Calculated properties

compound	symmetry	system	functional	remark	isotropic hyperfine parameter A_iso of ¹⁴N [MHz]	nitrogen-14 anisotropic hyperfine parameter (A∥ − a)/2 [MHz]
wurtzite AlN	P63mc	Mg on Al's site next to Mg on Al's site, charge +1, spin 3/2, about C1 symmetry, nucleus: N with 3 Al at 1.86 to 1.89 Å and 1 Mg at 2.01 Å, 3.18 Å from the atom with the most spin	r2SCAN on HSE06 geometries	in a test radical the isotropic part was over 25% off the all-electron value	3.95	3.44